Simulation summary

Calculations on Al2Ge3Os3 in P-1, #2 with HSE yield a calculated smallest valence-to-conduction band separation at the same k-point of 0.65 eV.

Calculations on CsBa2InPa2O9 in Amm2 with HSE yield a calculated smallest valence-to-conduction band separation at the same k-point of 4.84 eV.

With r²SCANh, we obtain for LiYCl4 in I41/a a calculated smallest valence-to-conduction band separation at the same k-point of 5.84 eV, a density of 2.92 g/cm^3 and an energy above the convex hull of competing phases of 10 meV per atom.

Calculations on Na4NiO4 in P-1, #2 with r²SCAN yield a calculated smallest valence-to-conduction band separation at the same k-point of 0.21 eV.

With r²SCANh, we obtain for Al4BaS7 in Cmm2, #35 a calculated smallest valence-to-conduction band separation at the same k-point of 3.63 eV and a density of 2.90 g/cm^3.

Calculations on CoF6Zn in R-3, #148 with r²SCAN+U yield a calculated smallest valence-to-conduction band separation at the same k-point of 2.09 eV.

With HSE, we obtain for ordered CsSr0.5Ca0.5Bi in Pccm, #49 a calculated smallest valence-to-conduction band separation at the same k-point of 1.48 eV.

With HSE, we obtain for ordered Mg2Cd0.5Zn0.5N2 in P4/mmm, #123 a calculated smallest valence-to-conduction band separation at the same k-point of 2.37 eV.

Calculations on V4O7F6 in R3 with r²SCAN+U yield a calculated smallest valence-to-conduction band separation at the same k-point of 3.15 eV.

With r²SCANh, we obtain for H4Li2Pt in I4/mmm, #139 a calculated smallest valence-to-conduction band separation at the same k-point of 3.34 eV, a density of 5.37 g/cm^3 and an energy above the convex hull of competing phases of -14 meV per atom.

With r²SCAN, we obtain for CuPt-ordered Ga0.5Al0.5As a calculated smallest valence-to-conduction band separation at the same k-point of 1.34 eV.

Calculations on Hf4Lu2O11 in Cm, #8 (spin polarization neglected) with r²SCANh yield a calculated smallest valence-to-conduction band separation at the same k-point of 6.00 eV and a density of 10.28 g/cm^3.